DFT results

| crystal | symmetry | system | method | result |
|---|---|---|---|---|
| LiCuAl2Se4 | I-42m | Cd substituting for Al, 1 in 8 | r2SCAN meta-GGA | theoretical largest gap near EF 1.890 eV; theoretical gap between the highest occupied and lowest unoccupied levels 0.000 eV |
| In7PAs6 | P1 | - | HSE06 hybrid DFT | theoretical largest gap near EF 0.527 eV; theoretical gap between the highest occupied and lowest unoccupied levels 0.527 eV |
| Zn2CaRb2Se4 | C2/m, No. 12 | - | r2SCAN meta-GGA | volume 28.2 Å^3/atom |
| Sn3Si11 | I-4m2 | neutral Si-on-Sn antisite (site 1 of 2), 28-atom cell, Sn-rich | DFT (PBEsol) | E_form -0.48 eV |